Computed values

monoclinic HfO2 [No. 14], complex of Nb at the Hf position and Sr at the Hf position, charge 0, spin 1/2, about C1 symmetry, nucleus: Hf with 7 O at 1.97 to 2.41 Å, 2.09 Å from the atom with the most spin
functional: PBEsol on HSE06 geometries
remark: this charge is never the stable one
site spin magnetisation (Voronoi-cell integration): -0.009 electrons